formula  symmetry  system  functional  remark  result
BaLaAuTe3  P2_1/m  neutral Ba on the La site, 24-atom cell, from the pure elements  r2SCAN meta-GGA  doubtful: it includes the strain energy of another functional's geometry  defect formation energy 1.3 eV
AlB2-type magnesium diboride(10-11) slab  -  10.6 Å film  HSEsol  -  average DOS within approximately ±0.2 eV of the Fermi level 0.188 states/eV per atom
ordered Hf2.5Ti0.5CN2  C2/m  -  DFT-LDA  doubtful: it includes the strain energy of another functional's geometry  E_f -1.8 eV/atom
CsAuH3(100) slab  I4/mmm  9.3 Å film  DFT (PBEsol)  -  VBM depth below vacuum 5.1 eV
NbRu2RhAl2  P4mm  substitutional Au impurity at the Ru site (8-fold site), 1 in 8  r²SCAN+rVV10  doubtful  substitutional energy 0.7 eV
stannite Ag2CdGeSe4  I-42m  Mg substituting for Ag, 1 in 8  SCAN+rVV10  doubtful: it includes the strain energy of another functional's geometry  substitutional energy -1.8 eV
alpha-Ga4GeO8  C2/m  Mo substituting for Ga (4-fold site), 12.5% Mo  DFT (PBEsol)  doubtful: the moment doesn't fit the electron count, so bands are partly filled on this k-mesh  calculated largest energy gap near the Fermi level 1.897 eV; calculated HOMO-LUMO gap 0.000 eV
Hf2ZrNbN3(11-20) slab  R3m  4.8 Å film  r2SCAN meta-GGA  -  E_vac − EF 3.3 eV
Ga6Te5Se  Cm  -  HSEsol  -  calculated direct band gap 1.487 eV
Cs2MoCl4I2  I4/mmm  neutral vacant Cs site, 36-atom cell  DFT (PBEsol)  -  average DOS within approximately ±0.4 eV of the Fermi level 0.437 states/eV per atom; degree of spin polarisation around EF 97.50 %; net spin magnetisation per cell 7 μ_B; largest on-site spin moment 1.264 μ_B
Pd3In  Pm-3m  substitutional Fe impurity at the In site, 1 in 8  DFT (PBEsol)  -  average DOS within approximately ±0.4 eV of the Fermi level 0.761 states/eV per atom; degree of spin polarisation around EF -0.94 %; net spin magnetisation per cell 4.309 μ_B; largest on-site spin moment 3.346 μ_B
K2PdCd2Cl8  C2/m  -  evGW0@r²SCAN  -  calculated bandgap 4.7 eV
Ta4Pt(100) slab  I4/m  10.6 Å film  r2SCAN meta-GGA  -  E_vac − EF 3.8 eV
BaCaPb(101) slab  P4/nmm  17.8 Å film  r2SCAN meta-GGA  -  conduction band minimum below the vacuum level 3.7 eV
Co3Pt5  P4/mmm  -  HSE06 hybrid DFT  doubtful: the cells may be in different spin or electronic states, so their differences needn't come from the stated change  average DOS within approximately ±0.2 eV of the Fermi level 0.359 states/eV per atom; degree of spin polarisation around EF -26.69 %; largest on-site spin moment 2.405 μ_B
Sn5SiN8  R-3m  -  r2SCAN meta-GGA  -  reciprocal of the direction-averaged inverse hole effective mass 0.803 m_e; formation energy referenced to the Fd-3m phases of Si3N4 and Sn3N4 94.54 meV per atom
Rb2KCoH6  Fm-3m  (110) surface, 11.7 Å film  HSE06 hybrid DFT  -  geometric slab thickness excluding atomic radii 10.78 Å; shortest interatomic contact 1.530 Å
ordered CdGeP1.5As0.5  C2  -  HSE06 hybrid DFT  -  calculated bandgap 1.4 eV
ordered Hf0.5Zr0.5S3  Pm  -  r²SCAN+D3(BJ)  -  reciprocal of the direction-averaged inverse hole effective mass 0.699 m_e; G_VRH 27.80 GPa; E_Hill 69.06 GPa; formation energy referenced to the P21/m phases of HfS3 and ZrS3 0.689 meV per atom; isotropic Poisson ratio (VRH) 0.242
Na3Pt10Si5  R32  substitutional Ag impurity at the Pt site (site 1 of 3), 1 in 20  r²SCAN+SOC  -  substitutional energy 0.5 eV
Sc8As4S3  C2/m  substitutional In impurity at the Sc site (next to 3 As and 2 S), 6.25% In  DFT-LDA  -  average DOS within approximately ±0.4 eV of the Fermi level 0.430 states/eV per atom
Ga6Al3As5TeSb3  Cm  close pair  PET-OMAD-S (machine-learned potential)  doubtful: the cells may differ in a second way, such as a distortion that only some of them made, so their differences needn't come from the stated change  E(pair) − E(isolated defects) 0.452 eV
ordered Sn0.1875Si0.3125Ge0.5  R3m  substitutional Sb impurity at the Ge site (site 5 of 8), 1 in 24  r²SCAN+SOC  doubtful: it includes the strain energy of another functional's geometry  substitutional energy 0.8 eV
In6AsSb5  C2  neutral Sb vacancy (site 2 of 5), 36-atom cell, from the pure elements  N12  doubtful: it includes the strain energy of another functional's geometry  defect formation energy 2.3 eV
MoSi2-type Cr2Al  -  substitutional Ga impurity at the Al site, 1 in 9  HSE03  doubtful: the average over energy may be far from the value at the Fermi level itself, and can even change the other way  average DOS within approximately ±0.4 eV of the Fermi level 0.517 states/eV per atom
silver gallium telluride  I-42d  substitutional Ti impurity at the Ag site, 1 in 8  r²SCAN+rVV10  doubtful: the moment doesn't fit the electron count, so bands are partly filled on this k-mesh  net spin magnetisation per cell 2.778 μ_B; largest on-site spin moment 1.660 μ_B
TaRh6Pt5  Cmmm  neutral Rh vacancy (next to 7 Pt, 4 Rh and 1 Ta), 36-atom cell  HSE06 hybrid DFT  -  average DOS within approximately ±0.4 eV of the Fermi level 0.743 states/eV per atom
CuSn4  P4/nbm  (101) surface, 8.6 Å film  HSEsol  doubtful: it includes the strain energy of another functional's geometry  surface formation energy 0.5 J/m²
Y6MnAs2  P-62m  (10-10) surface, 20.2 Å film  HSE06 hybrid DFT  -  average DOS within approximately ±0.2 eV of the Fermi level 0.372 states/eV per atom; degree of spin polarisation around EF 5.75 %; largest on-site spin moment 4.158 μ_B
RbMn2Cr3S8  Cm  -  PBEsol+DMFT  -  maximum dynamically screened moment of a d shell in the paramagnetic state 3.680 μ_B; highest instantaneous on-site magnetic moment of the d electrons 3.861 μ_B
Ba2CN2I2  C2/m  neutral C on the I site, 28-atom cell  HSE06 hybrid DFT  -  calculated largest energy gap near the Fermi level 3.480 eV; calculated HOMO-LUMO gap 3.480 eV; net spin magnetisation per cell 3 μ_B; largest on-site spin moment 2.396 μ_B
Ag4TaVP2O12  Cm  -  r2SCAN meta-GGA  -  electron effective mass m* 3.90 m_e